Simulation summary

compound; case; method; remark; result
TiO2 in the rutile structure; (100) film strained 25% of the way to the lattice of RhO2, space group Pnn2, the ideal rutile cell's axes; DFT (PBEsol); "the same calculation in r2SCAN+rVV10 missed its lab check; functionals disagree on whether it's polar; the cell is polar, so this may be a frozen ferroelectric's response; r2SCAN+rVV10 missed a lab check of how strain shifts anatase's soft mode; undoped rutile TiO2 comes out much too soft"; "soft-mode frequency (E ∥ a) 99 cm⁻¹; soft phonon frequency for polarization along b 103 cm⁻¹; c-axis soft-mode frequency 93 cm⁻¹; soft-mode dielectric strength normalised to the sum over all polar phonons (E ∥ a) 0.99; soft-mode share of the b-axis lattice permittivity 0.99; soft-mode fraction of the ionic dielectric constant along c 1"
gaseous TaCl3(OtBu)⁻; anion of: (tert-butoxo)trichlorotantalum; ωB97M-V//ωB97X-D3(BJ); spin-contaminated; spin degeneracy of the electronic ground state 1
isolated neutral Ca–Hf diatomic system; lowest-energy state found, with respect to the isolated atoms; scalar-relativistic LDA; not checked against measurements; "interaction energy ΔE_int at 0.7 Å 595.1 eV; interaction energy ΔE_int at 0.8 Å 355.5 eV; interaction energy ΔE_int at 0.9 Å 217.6 eV"
single Ar atom on pristine freestanding graphene; -; transition-state theory on r2SCAN+rVV10; "not checked against measurements; bonds of the sheet break open; rough, by a factor of ten or more; no tunnelling"; "log10(rate/s⁻¹) for single-pore barrier crossing from the gas (p = 1 bar, T = 25 °C) -315.1; log10 of the pre-exponential factor in s⁻¹ for permeation per pore from the gas at 1 bar and 25 °C 5.2; log10(rate/s⁻¹) for single-pore barrier crossing from the gas (p = 1 bar, T = 400 °C) -136.4; log10 of the pre-exponential factor in s⁻¹ for permeation per pore from the gas at 1 bar and 400 °C 5.4"
gas-phase protolysis NiCp2 + HCOOH → Ni(HCOO)Cp + CpH; -; ωB97X-D3(BJ); -; "d(Ni–O) of the new bond in the first product 2.05 Å; Mayer bond order (MBO) of the newly formed Ni–O bond in the first product 0.95; q_Ni (Hirshfeld, product 1) 0.33 e; r_H–C (new bond in product 2) 1.11 Å; MBO(H–C) for the new bond in the second product 0.92"
clean RuAl(110); Ti atom (bonded to 4 Cl, and to Ru of the surface) of intact adsorbed TiCl4, coverage 1.00 × 10¹⁴ cm⁻²; r2SCAN+rVV10; "partly dissociated, with a bond stretched by over 18%; at best metastable, as a reacted form is lower"; "distance from Ti to its nearest bonded Cl neighbour 2.39 Å; maximum bond distance r_max(Ti–Cl) 2.60 Å; bond length between adsorbate Ti and surface Ru 2.11 Å; z coordinate relative to the highest non-hydrogen atom of the slab without adsorbate 1.9 Å"
rearranged form of amorphous SiO2 with F; one impact of a neutral 35 eV Ar atom, incidence ⊥ surface, F 0.56 Å off the incident axis at depth 1.4 Å, Si 0.92 Å off it at depth 2.3 Å, slab T = 0 K, depth from the top host atom (+ below, − above); r2SCAN molecular dynamics; "the total energy wasn't well conserved; one trajectory, not a mean; a learned potential made the glass"; "potential energy change at 1 fs -0.02 eV; potential energy change at 6 fs 0.13 eV; potential energy change at 11 fs 1.99 eV; potential energy change at 16.5 fs 10.51 eV; potential energy change at 17.8 fs 11.63 eV; potential energy change at 24.5 fs 6.33 eV"
clean (110) facet of W; "reaction Hf(MeCp)2Me(OMe) → Hf(MeCp)2(OMe)* + Me* (Hf(MeCp)2Me(OMe) = methoxo(methyl)bis(methylcyclopentadienyl)hafnium) at a full inhibitor layer of acetic acid (bound by AcOH → C2H3O2* + ½ H2; 7.4 per nm²), less one molecule per cell,, supercell area 1.48 nm², p_gas = 10 Pa"; transition-state theory on rev-vdW-DF2//r2SCAN+rVV10; "not checked against measurements; from a constrained structure, not a true saddle; the final products' energy is unknown; the inhibitors move aside, over an unknown barrier; with estimated vibrations"; "log10 of net reaction events per site per second at 150 °C, disregarding competing reactions -47.8; log10 of net reaction events per site per second at 250 °C, disregarding competing reactions -39.7; log10 of net reaction events per site per second at 350 °C, disregarding competing reactions -34.1"
the reaction AlCl3* + ScI3* → AlCl3I* + ScI2* on Al/Sc-terminated Al3Sc(111); -; harmonic transition-state theory on RPBE//rev-vdW-DF2; "only an estimate, as no saddle converged; further bonds break past the saddle"; "base-10 logarithm of the per-site forward rate constant in s⁻¹ at 200 °C and unit coverages -0.1; base-10 logarithm of the per-site forward rate constant in s⁻¹ at 300 °C and unit coverages 2.0; base-10 logarithm of the per-site forward rate constant in s⁻¹ at 400 °C and unit coverages 3.5; log₁₀(k_−1/s⁻¹), reverse step, per site with θ = 1 for each reacting adsorbate, T = 300 °C 12.2"
fcc Cu(111) / 7 atomic planes of Ta-terminated rock-salt TaN(111) / 4 atomic planes of hcp Ru(0001) / fcc Cu(111) junction; listed from the bottom up, matched at 13:9:12:13 surface cells, strained by up to 1.6%, each crystal's close-packed rows turned from the last one's by 14° then 30° then 16°, the two leads aligned; RPBE; "the same calculation in r2SCAN missed its lab check; an idealized interface; a lower structure may exist"; "adhesion energy Wad between the bottom Cu and the TaN film 3.24 J/m²; work of adhesion (between the TaN and the Ru) 5.12 J/m²; Wad (Ru/upper Cu) 2.55 J/m²"
cluster of 5 Au atoms on the bare (0001) surface of α-Al2O3; adsorbed without reacting with the surface; r2SCAN+rVV10; "this method missed its lab check; the flat form isn't level"; energy of the heaped or upright form less the flat-lying form 0.11 eV
hydrogen-terminated silicon (110) with one hydrogen atom on each outermost silicon atom; Xe atom (no bond to the surface) of reacted XeF2 (split into Xe (with no bond to the surface) and 2 × F (on Si)), coverage 0.80 × 10¹⁴ cm⁻²; r2SCAN ΔSCF on r2SCAN+rVV10 geometries; "its lab check passed, but had no case like this; other products may be lower"; Xe 3d5/2 binding energy (referenced to the vacuum level of the adsorbate-free surface, calibrated to one measured line) 675.07 eV
uncovered (110) face of molybdenum; C atom (bonded to 2 H, C and S) of intact adsorbed HexSH, coverage 0.89 × 10¹⁴ cm⁻²; RPBE ΔSCF on r2SCAN+rVV10 geometries; "its lab check passed, but had no case like this; at best metastable, as a reacted form is lower"; C 1s XPS peak position on a Fermi-referenced binding-energy scale calibrated with one measured line 285.14 eV
amorphous HfO2 with 6.7 OH per nm²; "reaction O-H* + Hf(NEtMe)4 → O-Hf(NEtMe)3* + HNEtMe (Hf(NEtMe)4 = tetrakis(ethylmethylamido)hafnium) at a full inhibitor layer of (dimethylamino)trimethylsilane (bound by SiMe3(NMe2) + H* → SiC3H9* + C2H7N; 2.5 per nm²), 1.19 nm² cell"; HSE06-D3(BJ)//r2SCAN+rVV10; "not checked against measurements; a surface atom is drawn up, over an unknown barrier; one patch of a glass that a learned potential made; other bonds change too"; energy of the separated products relative to the separated reactants 0.50 eV
bare AlN(10-10); "Si atom (in C3H9Si; bonded to 3 C, and to N of the surface) of the adsorbed product of the step SiMe3(NMe2) → SiMe3* + NMe2*, coverage 1.08 per nm²"; PBEsol ΔSCF on r2SCAN+rVV10 geometries; "its lab check passed, but had no case like this; the product may have lower forms"; Si 2p3/2 binding energy (referenced to the vacuum level of the adsorbate-free surface, calibrated to one measured line) 105.72 eV
an adlayer of Al(CH3) on Ru(10-11); 0.93 nm² cell; RPBE//rev-vdW-DF2; not checked against measurements; "mean energy of formation per adsorbate from Al(s), CH4(g) and H2(g) at 9.7 per nm² -0.49 eV; mean energy of formation per adsorbate from Al(s), CH4(g) and H2(g) at 10.8 per nm² -0.23 eV"
amorphous InGaZnO4 with 6.9×10¹⁴ OH/cm²; "reaction O-H* + O-MoF5* → (O)2MoF4* + HF (later ligand exchange; following O-H* + MoF6 → O-MoF5* + HF; the grafted Mo is bonded to one O and one OH of the surface), A = 1.16 nm² per surface cell"; rev-vdW-DF2//r2SCAN+rVV10; "r2SCAN+rVV10 missed its lab check on barriers; one patch of a glass that a learned potential made"; "reaction barrier 0.92 eV; activation energy of the reverse reaction starting from the adsorbed products 0.41 eV; overall kinetic barrier for reaction and desorption (largest cumulative climb between any state and a later one) 0.92 eV"
dissociation of adsorbed CH3OH into adsorbed CH2OH and H on the Al/Co-terminated CoAl(110) surface; -; rev-vdW-DF2; -; "length of the breaking C-H bond in the transition state 1.46 Å; ν_imag of the transition state (magnitude, slab frozen) 885 cm⁻¹; q_ads(TS), net Bader charge -0.34 e; zero-point energy contribution to the forward activation barrier -0.15 eV"
clean (100) face of TiN versus amorphous Si3N4 carrying 4.3 NH2 and 4.3 NH groups per square nanometer; "initial uptake of bis(ethylcyclopentadienyl)ruthenium after the inhibitor hexafluoroacetylacetone (enol) (100 Pa; a full layer wherever it stays), precursor partial pressure 10 Pa"; transition-state theory on rev-vdW-DF2//r2SCAN+rVV10 (no better than guessing on published processes); "this method missed its lab check on sticking probabilities; first steps on ideal surfaces, not a film's selectivity; one patch of a glass that a learned potential made; the slab has a lower form; this approach missed its lab check on selectivity; uptake on TiN(100) may be too low"; "base-10 logarithm of the TiN(100)-to-Si3N4 uptake rate ratio at 150 °C -0.7; base-10 logarithm of the TiN(100)-to-Si3N4 uptake rate ratio at 250 °C -1.5; base-10 logarithm of the TiN(100)-to-Si3N4 uptake rate ratio at 350 °C -1.9"
dissociation of adsorbed AlF2I into adsorbed AlFI and F on the Al/Ni-terminated NiAl(110) surface; -; RPBE//rev-vdW-DF2; -; apparent activation barrier, referenced to the gas-phase reactant -0.53 eV
a-GaZnO (Ga:Zn = 1:2); O atom (of those within 4 Å) whose 1s level changes most at interstitial H (charge -1); r2SCAN ΔSCF; "not checked against measurements; a learned potential made the glass; without the cell's charged background, about 0.2 eV higher per unit of positive charge; some sites include a lasting rearrangement of the glass; most sites probably have a lower form"; "ΔEB(O 1s) relative to the O average in the defect-free film (mean of 8 sites) -0.13 eV; XPS binding-energy shift of O 1s from the oxygen average in the defect-free film (lowest value among 8 sites) -0.69 eV; O 1s core-level binding energy shift relative to the O average in the defect-free film (maximum over 8 sites) 0.12 eV"
amorphous indium gallium zinc oxide with an atomic ratio of In:Ga:Zn = 3:1:1; O atom (bonded to 2 In and 1 Zn at 1.92 to 2.17 Å), defect-free quenched configuration #1; r2SCAN with semicore states; "such values missed their lab check; a learned potential made the glass; the sign means little, as η is near 1"; ¹⁷O quadrupolar coupling constant C_Q -2.63 MHz
single I dopant replacing a host atom 4.1 Å under the Cu(111) surface; -; rev-vdW-DF2; -; "h_I above the clean-surface top atomic plane -4.06 Å; distance of I from the ideal lattice position 0.08 Å; distance from the iodine atom to its nearest copper neighbor 2.63 Å; Bader charge on I -0.09 e; maximal displacement magnitude among host atoms 0.25 Å"
Cl-covered Al(111) (5.4 Cl atoms per nm² on the terrace); etch step *AlCl2 + *Cl → AlCl3(g) (the Al is an adatom, and takes Cl from the terrace), surface area of 1.10 nm² per cell; r2SCAN+rVV10; -; TS Bader partial charge on the reacting Cl atom -0.82 e